DFT results

[transition-state theory on r2SCAN+rVV10] bare Co(0001), reaction NMe2* → NMe* + CH3* (ligand's decomposition on a metal; following HNMe2 → NMe2* + H), 0.84 nm² cell (remark: not checked against measurements): log10[k(100 °C)/s⁻¹] = -5.0, log10[k(200 °C)/s⁻¹] = -1.1, log10[k(300 °C)/s⁻¹] = 1.4, log10[k(400 °C)/s⁻¹] = 3.2
[RPBE//r2SCAN+rVV10] (010) surface of YF3 with one extra YF3 unit, reaction Y* + F* + Sn(acac)2(g) → Y(acac)* + SnF(acac)(g) at the added Y atom (originally bonded to 6 F), surface area of 1.66 nm² per cell (remark: not checked against measurements): reaction energy of ligand uptake = -0.53 eV
[optB86b-vdW on r2SCAN geometries] Mo2N (space group I41/amd), platinum incorporated on the nitrogen sublattice (remark: not checked against measurements; the host's order may not be its lowest; the perfect host can distort, which makes this less sure): E_sol(Pt) vs. bulk Pt and N2 = 6.09 eV
[transition-state theory on HSE06-D3(BJ)//r2SCAN+rVV10] bare GaAs(110) facet, reaction H2S → SH* + H* (dissociative adsorption), A = 1.35 nm² per surface cell (remark: r2SCAN+rVV10 missed its lab check on barriers): log10 of the rate constant in s⁻¹ from the adsorbed state at 400 °C = 5.6
[r2SCAN] Os2Al3 (space group I4/mmm), free-standing (110) slab, 1.76 nm thick,, 8-atomic-layer-thick film: g(E_F), electronic density of states per atom at the Fermi level = 0.583 states/(eV atom)
[PBEsol ΔSCF on r2SCAN+rVV10 geometries] amorphous HfO2 with 6.7 OH per nm², surface O atom (bonded to 2 H and Hf; donating an H bond to O; 1.2 Å below the adsorbate-free surface's top heavy atom) beside reacted GeCl4 (split into Cl3Ge (on O) and Cl (on Hf)), coverage 0.84 per nm² (remark: its lab check passed, but had no case like this; one small patch, and a learned potential made the glass; other products may be lower): E_B(O 1s) (adsorbate-free surface E_vac = 0, calibrated to one experimental line) = 537.97 eV, O 1s CLS relative to the substrate component = 3.46 eV
[PBEsol] ZrN (space group Fm-3m), tensile axis ∥ [211], all other σ_ij = 0 (remark: the same calculation in r2SCAN missed its lab check): tensile σ_ideal (first true-stress peak) = 37.0 GPa
[DD-RSH-CAM] rhombohedral LaAlO3 (space group R-3c), Gd on Al's site (remark: a charge may not be stable; a further charge may be stable): most positive thermodynamically stable charge state = 1 e